Simulation summary

Calculations on Ba2MnGa2O6 (space group R-3m) (at 5 GPa) with DFT-LDA yield a highest spin magnetic moment among all atomic sites of 2.679 μ_B.
Calculations on Na3CrBr6 (space group P-31c) (lattice fixed to that of Na3CrCl6) with GGA-PBEsol yield a highest spin magnetic moment among all atomic sites of 2.714 μ_B.
Calculations on HfMoVTe6 (space group P3m1) with HSE yield a highest spin magnetic moment among all atomic sites of 1.917 μ_B.
Calculations on K2H4CoS2O10 (space group P-1) with GGA-PBEsol yield a highest spin magnetic moment among all atomic sites of 2.609 μ_B.